First-principles data

Formula & Space group & System & Functional & Remark & Result \\
\hline
InGaS₂Te (010) surface & #44 & 7.5 Å film & SevenNet-0 (machine-learned potential) & - & surface formation energy 0.28 J m-2 \\
barium iron niobate (Ba₂FeNbO₆) & #123 & substitutional Pb impurity at the Ba site (Pb_Ba), 1 in 6 & DFT (PBEsol) & not the ground state; doubtful & substitutional energy 4.10 eV \\
Sn₂Pb₃Si₃ & #6 & - & DFT-LDA & - & E_mix (ref. SnSi₃ and SnPb₃, both R3m) 109.3 meV/atom \\
TiTaRu₂ & #225 & - & DFT (PBE) & doubtful & electronic DOS in a window of about ±0.2 eV centered on the Fermi energy 0.873 states/eV per atom \\